rhombohedral InSbNi₂O₆ (R3, no. 146) (biaxially strained by -1% in the (0001) plane) was studied in PBE+U, where its magnetic moment equals 0.00 Bohr magnetons per atom.
rhombohedral ordered ZnSe₀.₅Te₀.₅ (R3m, no. 160) was studied in LDA, where its VRH shear modulus G equals 28.19 GPa, its E_VRH equals 73.39 GPa, its elastic stiffness constant C11 equals 105.2 GPa, its elastic stiffness constant C12 equals 41.93 GPa and its elastic stiffness constant C13 equals 36.74 GPa.
Within PBE, monoclinic K₆TaNbSe₁₆ (C2, no. 5) (biaxially strained by -1% in the (001) plane) is found to have a theoretical minimum vertical band gap of 0.718 eV.
Within PBE, tetragonal HgGa₂Te₄ (I4̄, no. 82) is found to have a theoretical minimum vertical band gap of 0.649 eV.
Within PBE, tetragonal Nb₉Ni₄Ga (I4/mcm, no. 140) is found to have a magnetic moment of 0.00 Bohr magnetons per atom.
Within LDA, Nb3Sn (Pm-3m) (+2.4% shear strain between [001] and [110]) is found to have an electronic DOS in a window of about ±0.2 eV centered on the Fermi energy of 0.993 states/eV per atom.
trigonal W₂Mo₂Se₇Te (P3m1, no. 156) was studied in GFN1-xTB (tight binding), where its elastic stiffness constant C13 equals 13.75 GPa, its elastic stiffness constant C33 equals 90.75 GPa, its elastic stiffness constant C44 equals 15.85 GPa and its polycrystalline Poisson's ratio ν (Hill average) equals 0.221.
trigonal SnO₂ (P3₂21, no. 154) was studied in SevenNet-0+D3(BJ) (machine-learned potential), where its E_form equals -1.42 eV/atom. When SnO2 (P42/mnm) is measured, the formation enthalpy is -579 kJ/mol, or -2 eV/atom (298 K).